Computed values

| Crystal | Space group | Case | Functional | Remark | Result |
|---|---|---|---|---|---|
| θ-Al<sub>2</sub>Cu | I4/mcm | N<sub>i</sub> (q = 0) center, Al-rich case, periodic cell with 24 atoms | rSCAN | doubtful: it includes the strain energy of another functional's geometry | ΔE<sub>f</sub> -1.44 eV |
| Fe<sub>5</sub>Co<sub>2</sub> | Fmmm | - | DFT-PBE | - | density of states within about 0.4 eV of the Fermi energy 0.914 states/eV per atom; spin polarisation near the Fermi level -20.40 %; max. atomic spin moment m<sub>s</sub> 2.648 μB |